DFT results

Sn3GeO8 (space group P3221) was studied in DD-RSH-CAM with spin-orbit coupling, where its calculated energy band gap equals 5.69 eV.
Within HSE06 hybrid DFT, GaTmO3 (space group P63cm) (remark: 4f levels left out) is found to have a calculated energy band gap of 4.75 eV.
Within r2SCAN meta-GGA, Ca2CuGe2 (space group C2/m) is found to have a calculated energy band gap of 0.00 eV.
Within PBE0, Hf7SiO16 (space group P1) is found to have a calculated energy band gap of 6.85 eV.
Within r²SCAN+rVV10, Ag2CaS2 (space group P-3m1) is found to have a calculated energy band gap of 1.26 eV.
Within r²SCANh, Ti3Cd2O8 (space group P63mc) is found to have a calculated energy band gap of 3.60 eV.
InNaK2As2 (space group Ibam) was studied in HSE06 hybrid DFT, where its calculated energy band gap equals 1.42 eV.
BiLuBa2O6 (space group R-3) was studied in r²SCANh, where its calculated energy band gap equals 3.32 eV.
In3Se2S2 (space group C2/m) was studied in r²SCAN+rVV10, where its calculated energy band gap equals 0.40 eV.
Within HSE06 hybrid DFT, Mg2In2Se5 (space group P-3m1) is found to have a calculated energy band gap of 1.42 eV.
2H-NbLiS2 was studied in r²SCAN+rVV10, where its calculated energy band gap equals 0.81 eV.
Within HSE06 hybrid DFT, BaGeO3 (space group P63/mmc) is found to have a calculated energy band gap of 5.57 eV.
RuK4O5 (space group C2) was studied in r2SCAN meta-GGA, where its calculated energy band gap equals 1.35 eV.
La4Sb2O9 (space group P1) was studied in r²SCANh, where its calculated energy band gap equals 3.41 eV.
AgCuCdSiTe4 (space group I-4) was studied in HSE06 hybrid DFT, where its calculated energy band gap equals 1.48 eV.
Within r²SCAN+U, FeMgCa3NaSi4O14 (space group P1) is found to have a calculated energy band gap of 3.30 eV.